DFT results

When an O atom (bonded to 2 In and 2 Ga; 3.70 Å from the defect) at interstitial H (charge -1; as H on metal; nearest metals In at 1.8 Å, In at 1.9 Å, Zn at 3.0 Å, In at 3.2 Å and Ga at 3.2 Å) in amorphous 3:2:1 indium-gallium-zinc oxide is calculated with r²SCAN (remark: not checked against measurements; a learned potential made the glass; usually not the lowest form at this charge; includes a lasting rearrangement of the glass; without the cell's charged background, about 0.2 eV higher per unit of positive charge; with the core hole its sign may differ), the initial-state O 1s binding energy relative to the average for oxygen in the defect-free film is 0.30 eV and the initial-state O 1s core-level shift (CLS) from the same atom's binding energy in the pristine structure is -0.06 eV. When an O atom (bonded to 3 Ga; 3.57 Å from the defect) at an O vacancy (charge +2; the missing O was bonded to 3 Ga; nearest metals Ga at 2.0 Å, Ga at 2.2 Å, Ga at 2.2 Å, Ga at 3.1 Å and Ga at 3.6 Å) in amorphous ternary oxide containing gallium and zinc in a mole ratio of 5 to 1 is calculated with r²SCAN (remark: not checked against measurements; a learned potential made the glass; without the cell's charged background, about 0.2 eV higher per unit of positive charge; with the core hole its sign may differ), the initial-state O 1s binding energy relative to the average for oxygen in the defect-free film is 0.46 eV and the initial-state O 1s core-level shift (CLS) from the same atom's binding energy in the pristine structure is 1.03 eV. When an O atom (bonded to 3 Ga and 1 Zn; 2.42 Å from the defect) at interstitial H (charge -1; as H on metal; nearest metals Ga at 1.6 Å, Ga at 1.6 Å, Ga at 2.5 Å, Ga at 3.1 Å and Ga at 3.3 Å) in amorphous 1:4:1 indium-gallium-zinc oxide is calculated with r²SCAN (remark: not checked against measurements; a learned potential made the glass; usually not the lowest form at this charge; includes a lasting rearrangement of the glass; without the cell's charged background, about 0.2 eV higher per unit of positive charge; with the core hole its sign may differ), the initial-state O 1s binding energy relative to the average for oxygen in the defect-free film is -0.66 eV and the initial-state O 1s core-level shift (CLS) from the same atom's binding energy in the pristine structure is -0.03 eV. When an O atom (bonded to 3 In; 3.66 Å from the defect) at an O vacancy with one H 2.7 Å away (charge -1; as H on metal; the missing O was bonded to 1 In, 1 Ga and 1 Zn; the metals nearest to the vacant site are Zn at 1.8 Å, In at 1.8 Å, In at 2.8 Å, In at 2.9 Å and Ga at 3.1 Å) in amorphous In-Ga-Zn oxide (In:Ga:Zn = 4:2:3) is calculated with r²SCAN (remark: not checked against measurements; a learned potential made the glass; metals trap two of the electrons, and in HSE06 such forms are almost never as stable as charge +1; without the cell's charged background, about 0.2 eV higher per unit of positive charge; with the core hole its sign may differ), the initial-state O 1s binding energy relative to the average for oxygen in the defect-free film is -0.64 eV and the initial-state O 1s core-level shift (CLS) from the same atom's binding energy in the pristine structure is -0.27 eV. When an O atom (bonded to 1 Ga and 3 Zn; 3.26 Å from the defect) at interstitial H (charge -1; as a hydroxyl; nearest metals Ga at 2.4 Å, Zn at 2.5 Å, Ga at 2.7 Å, Zn at 2.8 Å and Ga at 2.9 Å) in amorphous ternary oxide containing gallium and zinc in a mole ratio of 2 to 1 is calculated with r²SCAN (remark: not checked against measurements; a learned potential made the glass; metals trap two of the electrons; includes a lasting rearrangement of the glass; without the cell's charged background, about 0.2 eV higher per unit of positive charge; with the core hole its sign may differ), the initial-state O 1s binding energy relative to the average for oxygen in the defect-free film is 0.20 eV and the initial-state O 1s core-level shift (CLS) from the same atom's binding energy in the pristine structure is 0.13 eV. We ran r²SCAN on an O atom (bonded to 1 Ga and 2 Zn; 2.61 Å from the defect) at interstitial H (charge -1; as a hydroxyl; nearest metals Zn at 2.4 Å, Zn at 2.4 Å, Ga at 2.5 Å, Zn at 2.9 Å and Zn at 3.1 Å) in amorphous ternary oxide containing gallium and zinc in a mole ratio of 1 to 2 (remark: not checked against measurements; a learned potential made the glass; metals trap two of the electrons, and in HSE06 such forms are almost never as stable as charge +1; includes a lasting rearrangement of the glass; without the cell's charged background, about 0.2 eV higher per unit of positive charge; with the core hole its sign may differ) and found that its initial-state O 1s binding energy relative to the average for oxygen in the defect-free film is -0.38 eV and its initial-state O 1s core-level shift (CLS) from the same atom's binding energy in the pristine structure is 0.04 eV. We ran r²SCAN on an O atom (neighbours Ga at 1.86 Å (which has 4 O), Ga at 1.96 Å (4 O), In at 2.06 Å (6 O); 3.01 Å from the defect) at an O vacancy with one H 2.1 Å away (charge -1; as H on metal; the missing O was bonded to 2 In and 1 Ga; the metals nearest to the vacant site are Ga at 1.6 Å, In at 2.0 Å, In at 2.2 Å, In at 3.7 Å and Ga at 3.7 Å) in amorphous In-Ga oxide (In:Ga = 1:1) (remark: not checked against measurements; a learned potential made the glass; it may ionize in a larger cell; metals trap two of the electrons, and in HSE06 such forms are almost never as stable as charge +1; without the cell's charged background, about 0.2 eV higher per unit of positive charge; with the core hole its sign may differ) and found that its initial-state O 1s binding energy relative to the average for oxygen in the defect-free film is -0.37 eV and its initial-state O 1s core-level shift (CLS) from the same atom's binding energy in the pristine structure is -0.39 eV. We ran r²SCAN on an O atom (bonded to 3 Ga; 2.89 Å from the defect) at an O vacancy holding one H (charge +1; as H on metal; the missing O was bonded to 2 In and 2 Ga; nearest metals Ga at 1.9 Å, Ga at 2.2 Å, In at 2.4 Å, In at 2.4 Å and Zn at 3.5 Å) in amorphous 2:3:1 indium-gallium-zinc oxide (remark: not checked against measurements; a learned potential made the glass; without the cell's charged background, about 0.2 eV higher per unit of positive charge; with the core hole its sign may differ) and found that its initial-state O 1s binding energy relative to the average for oxygen in the defect-free film is 0.81 eV and its initial-state O 1s core-level shift (CLS) from the same atom's binding energy in the pristine structure is 0.03 eV. When an O atom (bonded to 2 In and 1 Ga; 2.93 Å from the defect) at interstitial H (charge -1; as a hydroxyl; nearest metals Ga at 2.4 Å, Ga at 2.5 Å, Ga at 2.8 Å, In at 2.9 Å and In at 3.2 Å) in amorphous ternary oxide containing indium and gallium in a mole ratio of 1 to 2 is calculated with r²SCAN (remark: not checked against measurements; a learned potential made the glass; metals trap two of the electrons, and in HSE06 such forms are almost never as stable as charge +1; includes a lasting rearrangement of the glass; without the cell's charged background, about 0.2 eV higher per unit of positive charge; with the core hole its sign may differ), the initial-state O 1s binding energy relative to the average for oxygen in the defect-free film is -0.15 eV and the initial-state O 1s core-level shift (CLS) from the same atom's binding energy in the pristine structure is -0.11 eV. We ran r²SCAN on an O atom (neighbours Zn at 1.97 Å (which has 4 O), In at 2.09 Å (4 O), In at 2.16 Å (6 O), Zn at 2.23 Å (4 O); 2.84 Å from the defect) at an O vacancy (charge 0; the missing O was bonded to 3 In; nearest metals In at 2.0 Å, In at 2.3 Å, In at 2.6 Å, Zn at 3.2 Å and Zn at 3.3 Å) in amorphous ternary oxide containing indium and zinc in a mole ratio of 1 to 1 (remark: not checked against measurements; a learned potential made the glass; it may ionize in a larger cell; with the core hole its sign may differ) and found that its initial-state O 1s binding energy relative to the average for oxygen in the defect-free film is 0.37 eV and its initial-state O 1s core-level shift (CLS) from the same atom's binding energy in the pristine structure is 0.55 eV. When an O atom (bonded to 4 In; 3.06 Å from the defect) at an O vacancy holding one H (charge -1; as H on metal; the missing O was bonded to 4 In; nearest metals In at 1.9 Å, In at 2.0 Å, In at 2.3 Å, In at 2.9 Å and Zn at 3.7 Å) in amorphous ternary oxide containing indium and zinc in a mole ratio of 5 to 1 is calculated with r²SCAN (remark: not checked against measurements; a learned potential made the glass; it may ionize in a larger cell; metals trap two of the electrons, and in HSE06 such forms are almost never as stable as charge +1; without the cell's charged background, about 0.2 eV higher per unit of positive charge; with the core hole its sign may differ), the initial-state O 1s binding energy relative to the average for oxygen in the defect-free film is -0.50 eV and the initial-state O 1s core-level shift (CLS) from the same atom's binding energy in the pristine structure is -0.37 eV. We ran r²SCAN on an O atom (bonded to 1 In, 1 Ga and 1 Zn; 2.66 Å from the defect) at interstitial H (charge -1; as H on metal; nearest metals Ga at 1.6 Å, In at 2.2 Å, Zn at 2.6 Å, Zn at 2.7 Å and Ga at 3.6 Å) in amorphous 1:1:2 indium-gallium-zinc oxide (remark: not checked against measurements; a learned potential made the glass; usually not the lowest form at this charge; includes a lasting rearrangement of the glass; without the cell's charged background, about 0.2 eV higher per unit of positive charge; with the core hole its sign may differ) and found that its initial-state O 1s binding energy relative to the average for oxygen in the defect-free film is -0.17 eV and its initial-state O 1s core-level shift (CLS) from the same atom's binding energy in the pristine structure is 0.10 eV.